Computed values

PET-OMat-S (machine-learned potential) gives Sr2Ti2Sb2OF2 (I4/mmm) (+1.5% equibiaxial strain in (001)) an energy relative to the unstrained cell of 4.375 meV/atom and a mean in-plane stress, positive in tension of 2.196 GPa.

MS-B86bl gives Ba5ZnCd5 (Amm2) (+2% equibiaxial strain in (001)) a density of states within about 0.4 eV of the Fermi level of 0.880 states/eV per atom.

HSEsol gives Rb2CrCl2Br2 (I4/mmm) (ferromagnetic) a largest spin moment on one atom of 3.698 μB.

DFT (PBEsol) predicts that BaHfN2O8 (P-3m1) has a formation energy of -1.45 eV/atom.